When p-type conduction in In2Zn3F8 (C2/m) is calculated with r2SCAN with spin–orbit coupling, the S at carrier concentration 1e+18 cm⁻³ and T = 600 K is 683 uV/K, the S at carrier concentration 1e+19 cm⁻³ and T = 600 K is 485 uV/K, the S at carrier concentration 1e+20 cm⁻³ and T = 600 K is 288 uV/K and the S at carrier concentration 1e+21 cm⁻³ and T = 600 K is 106 uV/K.